Sc3P (Pnma) | r²SCAN | average phonon frequency of the Sc atoms 188 1/cm | average phonon frequency of the P atoms 251 1/cm
Al1 O6 Sb1 Sn1 (P-31c, no. 163) | r²SCAN | average phonon frequency of the Al atoms 424 1/cm | average phonon frequency of the Sn atoms 204 1/cm | average phonon frequency of the Sb atoms 252 1/cm | average phonon frequency of the O atoms 502 1/cm